DFT results

Within r2SCAN+rVV10, Ta$_5$Mo (C2/m) is found to have a mean density of states in a window of roughly ±0.2 eV centred on E$_F$ of 0.982 states/eV per atom.
rhenium nitride tetrachloride (ReNCl$_4$) (I4) (6 GPa) was studied in rVV10, where its calculated lowest direct band-gap energy E$_{dir}$ equals 0.885 eV.
TiTaGe (Pmmn) was studied in BEEF-vdW, where its calculated E$_{gap}$ equals 0.0 eV.
Within rVV10, ordered Hf$_{0.5}$Zr$_{0.5}$SeTe (P$\bar{6}$m2) is found to have a K$_0$ of 34 GPa.
LaLuZrGa2 (I-4m2) was studied in PET-OMat-S (machine-learned potential) (remark: without LO-TO splitting), where its top zone-centre optical mode equals 204 1/cm.
Within r²SCAN, SrAg$_2$Ge$_2$ (I4/mmm) (at the lattice parameters of SrNi$_2$Ge$_2$) is found to have a phonon-limited basal-plane resistivity at 300 K of 7.876 μΩ·cm, a 300 K lattice-scattering resistivity along c of 5.463 μΩ·cm, an electron-phonon coupling constant λ of 0.194 and a 300 K electron mean free path of 21.99 nm.
CaY$_2$SnN (P4/mmm) was studied in GGA-PBEsol, where its K$_0$ equals 85 GPa.
Within GGA-PBEsol, LaYGaSn (Amm2) (remark: without LO-TO splitting) is found to have a top zone-centre optical mode of 181 1/cm.